{"formula": "Si2 Sn1", "sg": "No. 12", "xc": "r²SCAN", "lowest optical phonon at the zone centre (negative if imaginary) [cm⁻¹]": 75.08, "mean lattice thermal conductivity at 300 K [W/(m K)]": 34.67, "mean lattice thermal conductivity at 300 K with a single isotope of each element [W/(m K)]": 37.75}
{"formula": "Cu3 S4 Sb1", "sg": "No. 215", "case": "lattice fixed to that of Cu3AsS4", "xc": "SCAN", "density of states within about 0.2 eV of the Fermi level [states/eV per atom]": 0.185}
{"formula": "Cd1 Ge1 O4 Pb1", "sg": "No. 26", "case": "under biaxial strain of +1.6% in the (100) plane, other dimensions fixed", "xc": "HSEsol+SOC", "remark": "doubtful", "computed smallest direct gap [eV]": 0.325}
{"formula": "Ba1 Cd1 Li2 Sb2", "sg": "No. 12", "xc": "GGA-PBEsol", "formation energy [eV per atom]": -0.7}
{"formula": "Ge1 Mg2 O4", "sg": "No. 74", "case": "at 16 GPa", "lab value": "Ge1 Mg2 O4 (spinel, Fd-3m): optical gap = 5.1 eV (film, spectroscopic ellipsometry)", "xc": "r²SCAN", "computed smallest direct gap [eV]": 4.222}
{"formula": "Au2 Mg1 Sn1 Zn1", "sg": "No. 156", "xc": "GGA-PBEsol", "bulk modulus [GPa]": 82}
{"formula": "Sb3 Se2", "sg": "No. 166", "xc": "PET-OMat-S (machine-learned potential)", "volume [Å³ per atom]": 28}
{"formula": "Ag1 Au2 Ba1 Ga1", "sg": "No. 119", "xc": "r²SCAN", "density [g/cm³]": 9.854, "mean distance to the nearest neighbour [Å]": 2.879, "lattice constant a [Å]": 4.509, "lattice constant c [Å]": 11.75, "mean distance from the Ag site to its 4 nearest neighbours [Å]": 2.729}